Simulation summary

DFT (r2SCAN) run on amorphous InGaZnO_x (In/Ga/Zn molar ratio 5/1/6), O atom (bonded to 2 In and 1 Zn; to 2 In, 1 Ga and 1 Zn without the defect; 1.78 Å from the defect) at an O vacancy (charge +2; the missing O was bonded to 2 In and 2 Zn; nearest metals Zn at 1.9 Å, In at 2.2 Å, In at 2.3 Å, Zn at 2.6 Å and Ga at 3.2 Å) (remark: not checked against measurements; a learned potential made the glass; without the cell's charged background, about 0.2 eV higher per unit of positive charge; with the core hole its sign may differ) finished: initial-state O 1s binding-energy shift (relative to its element's mean in the defect-free film) = -0.01 eV, initial-state O 1s binding-energy shift (relative to the same atom without the defect) = -0.09 eV
DFT (r2SCAN) run on amorphous InGaZnO_x (In/Ga/Zn molar ratio 2/1/2), Zn atom (bonded to 4 O; 3.91 Å from the defect) at an O vacancy (charge 0; the missing O was bonded to 2 In and 2 Zn; nearest metals Zn at 1.8 Å, In at 1.9 Å, Zn at 2.2 Å, In at 2.5 Å and In at 2.9 Å) (remark: not checked against measurements; a learned potential made the glass; it may ionize in a larger cell; with the core hole its sign may differ) finished: initial-state Zn 1s binding-energy shift (relative to its element's mean in the defect-free film) = 0.49 eV, initial-state Zn 1s binding-energy shift (relative to the same atom without the defect) = 0.00 eV
r2SCAN+rVV10 run on (2×1)-reconstructed Si(100) carrying one Cl on every dimer atom, etch step (*Si)2SiCl2 → the surface without it + SiCl2(g) (SiCl2 leaving; once the site has reacted with 1 HCl), simulation cell with a 1.18 nm² cross-section parallel to the surface (remark: includes the strain of a crowded layer) finished: zero-point correction to the activation barrier = -0.06 eV, zero-point correction to the reaction energy (to the separated products) = -0.10 eV
a collision-limit estimate on r2SCAN-D4//PBE0-D3(BJ) run on gas-phase reaction SeCl(NH2) → SeCl + NH2 (remark: not checked against measurements) finished: log10 of an upper bound on the high-pressure rate constant in s⁻¹ (200 °C) = -9.9, log10 of an upper bound on the high-pressure rate constant in s⁻¹ (300 °C) = -5.2, log10 of an upper bound on the high-pressure rate constant in s⁻¹ (400 °C) = -1.8
r2SCAN+rVV10 run on a single Ti adatom on Cu(111) finished: distance to the nearest Cu atom (at its lowest site) = 2.46 Å, height above the clean surface's outermost atom (at its lowest site) = 1.92 Å, Bader charge (at its lowest site) = 0.97 e, magnitude of its Hirshfeld spin moment (at its lowest site) = 1.89 μB
DFT (PBEsol) run on AlN(101̄0) fully covered with Al–NH₂ and N–H groups (one adsorbate per top-layer Al or N), band of the antisymmetric Al-N stretch of NH bonded to three Al (mixed with the skeletal bend at NH bonded to three Al; skeletal bend at Al bonded to four N; 9 modes per cell), cell covering 0.9 square nanometres (remark: not checked against measurements) finished: infrared intensity (per cell, field normal to the surface) = 5.2 km/mol
LAK run on SnPd₂Lu in Fm3̄m, r2SCAN lattice parameters and atomic positions finished: mean Fermi velocity = 6.63 ×10⁵ m/s
PBE0-D3(BJ) on r2SCAN+rVV10 geometries run on Si₄₀O₇₀ model of amorphous SiOₓ with x = 1.75, reaction Si-O + H2O → Si-OH + H-O of one molecule with one Si-O bond, lowest obtained in a survey of bonds of the same type (remark: barely checked against measurements; the glass is a bond-switching model; probably about 0.2 eV too low, to judge by coupled cluster on molecules) finished: transition-state energy (relative to the free gas and the empty glass) = 0.40 eV
ωB97M-V//r2SCAN+rVV10 run on amorphous SiO₂ with 4.1×10¹⁴ OH/cm², reaction O-H* + Ru(dmpd)2 → O-Ru(dmpd)* + Hdmpd (Ru(dmpd)2 = bis(2,4-dimethylpentadienyl)ruthenium) at a full inhibitor layer of acetic acid (bound by AcOH + OH* → C2H3O2* + H2O; 3.4 per nm²), less one molecule per cell,, cell footprint 1.45 nm² (remark: not checked against measurements; a lower path may exist; a spectator ligand has slipped on or left its metal; an unconfirmed saddle; one patch of a glass that a learned potential made; the slab has a lower form) finished: transition-state energy (relative to the separated reactants) = 1.44 eV, activation barrier (from the adsorbed state) = 2.29 eV, shift of the transition-state energy by the inhibitor (inhibited less uninhibited surface, each at its best site) = 1.30 eV
TASK on r2SCAN geometries run on InP (F-43m) with Si on 3.7% of the P sites (7.3×10²⁰ cm⁻³), periodic array of neutral dopants, at the undoped r2SCAN+rVV10 lattice, no spin-orbit coupling (remark: the same calculation in HSE06 missed its lab check) finished: rise of the absorption edge = 0.229 eV, optical effective mass of the holes = 0.510 m_e, unscreened plasma energy = 1.40 eV
rev-vdW-DF2 with spin-orbit coupling run on 4-layer stack of H-MoTe2 in AbA BcB AbA BcB stacking, stacking notation starts at the bottom, capitals mark anions (remark: not checked against measurements) finished: share of the conduction band minimum on layer 1 from the bottom = 16 %, share of the conduction band minimum on layer 2 from the bottom = 30 %, share of the conduction band minimum on layer 3 from the bottom = 40 %, share of the conduction band minimum on layer 4 from the bottom = 14 %
r2SCAN+rVV10 run on initially bare W(110), after adsorbing 14.2 O per nm², 0.85 nm² cell finished: mean Bader charge before the modification (surface W bonded to 3 O of the added atoms) = -0.07 e, mean Bader charge after the modification (surface W bonded to 3 O of the added atoms) = 1.05 e, mean length of the intact back bonds to W before the modification (surface W bonded to 3 O of the added atoms) = 2.717 Å, mean length of the intact back bonds to W after the modification (surface W bonded to 3 O of the added atoms) = 2.739 Å